DFT results

Crystal, Space group, System, Method, Remark, Result
Pd2In3, P-3m1, "titanium incorporated on the indium sublattice (Ti_In) (11-fold site), 5.56% Ti-doped", HSE06, -, density of states within about 0.4 eV of the Fermi energy 0.272 states/eV per atom
Bi12O6GeS11, Cmm2, -, r²SCANh, -, computed maximum gap around the Fermi energy 0.842 eV; computed gap between the highest occupied and lowest unoccupied levels 0.842 eV; maximum atom-resolved spin moment 0.674 μB
Zr4Al(110) surface, I4/m, 5.0 Å thick, vdW-DF3-opt1, doubtful: it includes the strain energy of another functional's geometry, surface energy σ 2.04 J m-2
Cu2Ga2Se3Te, C2, "Hg substituting for Ga, 25% Hg", HSE06, -, computed maximum gap around the Fermi energy 0.940 eV; computed gap between the highest occupied and lowest unoccupied levels 0.000 eV
Heusler NbCo2Al, Fm-3m, "bismuth incorporated on the cobalt sublattice (Bi_Co), 1 out of 16", r²SCAN, -, "lattice constant a 6.022 Å; ⟨d_NN⟩ (dopant site, 8-fold coordination) 2.779 Å; ΔV_atom/V_atom 4.708 %"
La3IrPt, C2/m, "copper incorporated on the platinum sublattice (Cu_Pt), 1 out of 6", rev-vdW-DF2, -, density of states within about 0.4 eV of the Fermi energy 0.767 states/eV per atom
ScCu2Al3, P6/mmm, -, OFR2, -, density of states within about 0.4 eV of the Fermi energy 0.310 states/eV per atom
Cd6ZnSe3Te4, P1, "neutral antisite selenium on the tellurium sublattice (Se_Te) (site 2 of 4), 28-atom supercell", r²SCAN, -, mean radial shift ⟨Δr⟩ of the defect's first neighbours (negative if inward) -0.136 Å; maximum atomic displacement in the host lattice 0.153 Å
CaPbGeO4, Fdd2, -, PBEsol, -, ⟨ε_∞⟩ 4.548; long-wavelength index of refraction (isotropic average) 2.132
ScPd3Au3, R-3, -, PBEsol, -, ΔH_f -0.48 eV atom⁻¹
IrCo4Pt, P-3m1, -, PBEsol, -, C13 133.3 GPa; C33 451.7 GPa; C44 106.8 GPa; maximum atom-resolved spin moment 1.811 μB; VRH Poisson's ratio 0.281; polycrystalline longitudinal elastic wave velocity v_l 5.536 km/s
MgZr2Rh(110) surface, P4mm, 6.8 Å thick, PBEsol, -, surface energy σ 1.70 J m-2
In5Al2N2P5, Imm2, -, PBEsol, -, computed gap between the highest occupied and lowest unoccupied levels 0.000 eV
Sr2ZrSnO6, P21/c, -, SevenNet-l3i5+D3(BJ) (machine-learned potential), -, average volume per atom 13.8 A^3/atom
CuInSn2, P4/mmm, -, r²SCAN, -, density of states within about 0.4 eV of the Fermi energy 0.406 states/eV per atom
RhIr2Te6, C2/m, "bismuth incorporated on the tellurium sublattice (Bi_Te) (next to 3 Ir), 4.17% Bi-doped", HSE06, -, density of states within about 0.4 eV of the Fermi energy 0.195 states/eV per atom
Hf2S, P63/mmc, "Y substituting for Hf, 1 in 16", HSE06, -, energy of substitution -0.10 eV
Hf6IrSb2, P31m, "neutral Ir-on-Hf antisite (14-fold site), 27-atom cell, from the pure elements", r²SCAN+D3(BJ), -, E_f 1.19 eV
PbZrF6(110) surface, Cmme, 9.3 Å thick, r²SCAN+rVV10, -, E_vac − E_VBM 8.79 eV
Fe2Co3Ni4, C2/m, "(100) surface, 10.0 Å film", MEAM (force field), -, surface energy σ 2.23 J m-2
Ca2Bi3, C2/m, -, r²SCAN, -, lattice constant a 9.148 Å; b-axis lattice constant 9.169 Å; c lattice constant 4.364 Å; calculated density 7.252 g/cm^3; average nearest-neighbor distance 3.280 Å; angle between the a and c axes of the conventional cell 117.8 deg
ScCuIn, P63/mmc, "niobium incorporated on the scandium sublattice (Nb_Sc), 1 out of 12", r²SCAN, -, "lattice constant a 4.511 Å; c lattice constant 6.295 Å; ⟨d_NN⟩ (dopant site, 14-fold coordination) 3.018 Å; ΔV_atom/V_atom -1.107 %"
RbKMgH4, I4mm, -, PBEsol, -, bulk elastic modulus 22 GPa
HfTaB4, P6/mmm, "scandium incorporated on the hafnium sublattice (Sc_Hf), 1 out of 4", r²SCAN, -, "lattice constant a 3.107 Å; c lattice constant 6.780 Å; ⟨d_NN⟩ (dopant site, 12-fold coordination) 2.491 Å; ΔV_atom/V_atom -0.173 %"
Sn2HfF8, -, "neutral fluorine-site vacancy (V_F) (site 3 of 3) in a sheet, 33-atom supercell, referenced to the pure elements", HSE06, -, E_f 4.98 eV
orthorhombic GeS, Pnma, "Ru substituting for Ge, 1 in 16", PBEsol+DMFT, -, long-time d-shell moment in the paramagnet (maximum over sites) 0.017 μB; largest instantaneous d-shell magnetic moment 1.297 μB
HfFeRhAl, -, "(110) film, about 9 Å thick", r²SCAN, -, density of states within about 0.2 eV of the Fermi energy 0.450 states/eV per atom; spin polarization around the Fermi energy -15.32 %; maximum atom-resolved spin moment 2.270 μB
GaAlNAs(100) surface, Pmn21, 8.7 Å thick, r²SCAN, -, EA 3.75 eV
Hg3ZnSe2Te2, R3m, "(11-20) surface, 4.4 Å film", PBEsol, -, EA 3.82 eV
Heusler MnFe2Si, -, -, PBEsol+DMFT, -, long-time d-shell moment in the paramagnet (maximum over sites) 2.662 μB; largest instantaneous d-shell magnetic moment 3.008 μB
HfZrBi, I4mm, "neutral Zr-on-Bi antisite, 27-atom cell", optB88-vdW, -, density of states within about 0.4 eV of the Fermi energy 0.869 states/eV per atom
CoSbTe, P21/c, -, HSE06, doubtful: it includes the strain energy of another functional's geometry, ΔH_f -0.23 eV atom⁻¹